First-principles data

1. interstitial N at the metastable form of the Σ5 (310)[001] symmetric tilt grain boundary in θ-CuAl2, most favorable interstitial site, 1 solute per 0.91 nm² of boundary: r2SCAN (remark: not checked against measurements; a lower structure may exist) E_segr vs interstitial solute in bulk CuAl2 (<0 = bound) -0.52 eV
2. interstitial B at the metastable form of the coincidence interface of Al-terminated θ-CuAl2(001) with N-terminated WC-type TaN(0001), solute coverage 1 atom per 1.08 nm², 3:15 coincidence cell, 15° rotation, TaN strained 0.1% and -3.7%: RPBE (remark: not checked against measurements; an idealized interface, with no sites tried inside the TaN; the clean interface may be only metastable; a lower structure may exist) interstitial segregation energy from bulk CuAl2 at the lowest-energy segregation site (negative if exothermic) -0.38 eV